Mg2ZnCdPt2O8 [Imm2] by PBE0 -> lowest optical phonon at the zone centre (negative if imaginary) 116.2 cm⁻¹
CdZn3S3Te [Cm], +3% uniaxial strain along [100] by Stillinger-Weber (force field) -> lowest optical phonon at the zone centre (negative if imaginary) 76.34 cm⁻¹
NbFe2In intermetallic [No. 225], -1% biaxial strain parallel to (110) by DFT-r2SCAN -> lowest optical phonon at the zone centre (negative if imaginary) 197.3 cm⁻¹
MgCdSSe [P3m1] by DFT-r2SCAN -> lowest optical phonon at the zone centre (negative if imaginary) 27.66 cm⁻¹, mean electronic relative permittivity 4.820, long-wavelength refractive index (mean over directions) 2.195
LuMoN3 (lutetium molybdenum nitride) [No. 63] by DFT-r2SCAN -> lowest optical phonon at the zone centre (negative if imaginary) 88.20 cm⁻¹
SnGe5S2Te4 [Cm], -1% uniaxial strain along [100] by DFT-PBEsol -> lowest optical phonon at the zone centre (negative if imaginary) 43.76 cm⁻¹
Pb3Zn2S2Se3 [No. 160], same cell size and shape as Pb3Sn2S2Se3 by PET-OMat-S (machine-learned potential) -> lowest optical phonon at the zone centre (negative if imaginary) -32.26 cm⁻¹
Nb5Cu [Cmmm] by HISS -> lowest optical phonon at the zone centre (negative if imaginary) 113.5 cm⁻¹